Calculated properties

formula  symmetry  system  theory  remark  result
GaF<sub>3</sub>(01-12) at its fivefold site  -  ligand transfer F* + SiCl4 → Cl* + SiFCl3, which hands Cl to a top Ga atom (originally bonded to 5 F; already with 1 Cl in place of as many F), 2.01 nm² cell  rev-vdW-DF2//r2SCAN+rVV10  not checked against measurements; other bonds change too  ΔE<sub>rxn</sub> (separated reactants → adsorbed products, before desorption) -0.93 eV
a-In-Zn-O (cation ratio In:Zn = 1:3)  -  Zn atom (bonded to 3 O; to 4 O without the defect; 2.78 Å from the defect) at an O vacancy (charge 0; the missing O was bonded to 1 In and 3 Zn; nearest metals Zn at 1.8 Å, Zn at 1.9 Å, In at 2.2 Å, Zn at 2.8 Å and Zn at 3.4 Å)  DFT (r2SCAN)  not checked against measurements; a learned potential made the glass; with the core hole its sign may differ  Zn 1s XPS binding energy shift (initial-state approximation) referenced to the mean of all Zn sites in the defect-free film 0.40 eV; initial-state contribution to the Zn 1s binding energy shift, referenced to the same atom with no defect present 0.33 eV
α-Al<sub>2</sub>O<sub>3</sub>  R-3c, #167  C–Y complex (CO–YAl), charge 0, spin 1, about C1 symmetry, nucleus: O with 4 Al at 1.85 to 1.97 Å, 2.65 Å from the atom with the most spin  DD-PBE0 on HSE06 geometries  -  isotropic hyperfine parameter a for ¹⁷O -15.7 MHz; anisotropic ¹⁷O hyperfine coupling constant b (A∥ = a + 2b) -3.68 MHz; eQV_zz/h at the ¹⁷O nucleus 2.18 MHz; net spin within the atom's Voronoi cell 0.045 electrons
hexagonal Al<sub>3</sub>Zr<sub>4</sub>  P6/mmm, #191  C–vacancy complex (C<sub>i</sub>–V<sub>Al</sub>), in a hole beside the vacant site  DFT (r2SCAN)  not checked against measurements  formation energy relative to that of off-center C on Al's site -0.14 eV; relative formation energy of C (most stable site = 0) under extreme Zr-rich conditions, at which a native defect forms at no energy cost 0.56 eV; relative formation energy of C (most stable site = 0) under extreme Al-rich conditions, at which a native defect forms at no energy cost 2.34 eV; ΔE<sub>f</sub> relative to the most stable C site (midpoint chemical potentials) 1.45 eV
gaseous CH2OMe  -  name: methoxymethyl radical  binary-encounter-Bethe (BEB) theory on G0W0 levels//ωB97X-D3(BJ)  not checked against measurements  total electron-impact ionization cross section at 50 eV 6.94 Å²; total electron-impact ionization cross section at 70 eV 7.51 Å²; total electron-impact ionization cross section at 100 eV 7.44 Å²; total electron-impact ionization cross section at 200 eV 6.06 Å²; total electron-impact ionization cross section at 500 eV 3.62 Å²; total electron-impact ionization cross section at 1000 eV 2.21 Å²
interstitial O near the interface of Al2O3 on cation-terminated In0.5Ga0.5As(001)  -  9.0 Å into the In0.5Ga0.5As from interface 2, the lower cation-terminated (001) face of In0.5Ga0.5As against Al2O3, bonded to 1 As + 1 Ga at charge 0, bonded to 2 Ga + 2 In at charge -2, Fermi level at the VBM of In0.5Ga0.5As, against O2 molecules  hybrid DFT (HSE06)  one site in one model; not checked against measurements  formation energy for a defect charge of 0 -1.04 eV
a-In-Zn-O (cation ratio In:Zn = 1:5)  -  O atom (bonded to 1 In and 3 Zn; 2.92 Å from the defect) at an O vacancy holding two H (charge 0; as two H on metals; the missing O was bonded to 2 In and 2 Zn; nearest metals Zn at 1.9 Å, In at 2.2 Å, In at 2.5 Å, Zn at 2.7 Å and Zn at 3.6 Å)  HSE06 on r2SCAN geometries  such values missed their lab check; a learned potential made the glass  electric quadrupole coupling constant C_Q of the O-17 nucleus 2.05 MHz
cubic GaAs  -  Ta atom occupying a Ga lattice site (TaGa), charge 0, spin 1, about Td symmetry, nucleus: Ta with 4 As at 2.52 Å, part of the defect and with the most spin  DD-PBE0 on HSE06 geometries  transition-metal guests' couplings missed their lab check; the orbital term is left out, and may be large; the isotropic part lacks core polarization  A<sub>dip</sub>(¹⁸¹Ta) (A∥ = A<sub>iso</sub> + 2A_dip) 0.00 MHz
α-cristobalite SiO<sub>2</sub>(101) surface with 4.9 single silanol groups/nm²  -  reaction Y-O-H* + SiMe3(NMe2) → Y-O-SiMe3* + HNMe2 (next cycle's ligand exchange; following O-H* + YCp3 → O-Y(C5H5)2* + CpH and then O-Y(C5H5)2* + H2O → O-Y(C5H5)(OH)* + CpH and then O-Y(C5H5)(OH)* + H2O → O-Y(OH)2* + CpH; the grafted Y is bonded to three O and one OH of the surface), 1.63 nm² cell  r2SCAN+rVV10  not checked against measurements; a surface group had already gained or lost an atom, unlike in the equation; the reference surface relaxed to a lower form; the starting fragment isn't quite the equation's  reactant adsorption energy (negative if bound) -0.87 eV; E<sub>rxn</sub> (non-interacting reactants to non-interacting products) -0.98 eV; overall reaction energy at the most favourable site found (isolated reactants → isolated products) -1.03 eV; energy of the adsorbed products relative to the separated reactants, prior to desorption -1.33 eV; desorption energy E<sub>des</sub> of the gaseous product 0.35 eV
(010)-oriented freestanding β-Ga<sub>2</sub>O<sub>3</sub> (C2/m) film 9 cation layers thick  -  indexed on a 12.2 × 3.0 × 5.8 Å cell, bare  r2SCAN+rVV10  not checked against measurements; the k-mesh can miss a band edge  electron affinity E<sub>vac</sub> − E<sub>C</sub> (bulk E<sub>C</sub>, avg. of both faces) 5.47 eV
monoclinic HfO2  P21/c  vacancy of Hf next to a vacancy of O, on the O site with 3 Hf neighbours at a mean 2.08 Å, net spin 0 μB at charge -2 and 1 μB at charge -3, in a metastable form at charge -3  hybrid DFT (HSE06)  -  (2-/3-) triple acceptor level above the valence band 5.26 eV; (2-/3-) triple acceptor level below the conduction band 0.46 eV
Si  Fd-3m  Tl on Si's site at the perfect 60° dislocation, Burgers vector 1/2⟨110⟩, line along ⟨110⟩, glide plane (111), core structure: glide set, with a 5/7 ring and its core atoms paired along the line, one defect per 15.4 Å of line  DFT (r2SCAN)  -  nearest-neighbor distance of Tl at the dislocation core, charge state -1 2.58 Å; Löwdin Q(Tl), core site, charge state -1 -0.19 e; distance r from the core center, most stable site, charge state -1 3.6 Å; percentage excess in Voronoi volume, in the pristine core, at its preferred site in charge state -1 13.2 %